First-principles data

PBEsol+SOC run on Fe2MgO3 (Immm) finished: net moment = 1.33 μB/atom